Simulation summary

The reaction N-H* + SiH(NMe2)3 → N-SiH(NMe2)2* + HNMe2 (first ligand exchange) on α-cristobalite SiO2(101) slab with 4.9 surface NH2 sites per nm² (lateral cell size 1.63 nm²) was studied in transition-state theory on r²SCAN+rVV10 (remark: this method missed its lab check on barriers; the surface is metastable, as it has a lower form), where its base-10 logarithm of the forward reaction rate constant (s⁻¹) from the adsorbed complex at 100 °C equals -7.8, its base-10 logarithm of the forward reaction rate constant (s⁻¹) from the adsorbed complex at 200 °C equals -3.6, its base-10 logarithm of the forward reaction rate constant (s⁻¹) from the adsorbed complex at 300 °C equals -0.9 and its base-10 logarithm of the forward reaction rate constant (s⁻¹) from the adsorbed complex at 400 °C equals 1.0.